First-principles data

- freestanding Hf0.5Zr0.5O2 membrane with (112) faces and 3 cation layers, derived from the tetragonal P42/nmc polymorph, (a, b, c) = (3.6, 3.6, 5.2) Å for indexing, Hf/Zr/Hf/Zr plane sequence, bare slab, symmetry-restricted: r2SCAN+rVV10 (remark: not checked against measurements; keeps its phase only while its symmetry is held) mean bond length in cation layer 1 (counted from the surface, mean of both faces) 2.051 Å, mean bond length in cation layer 2 (counted from the surface, mean of both faces) 2.041 Å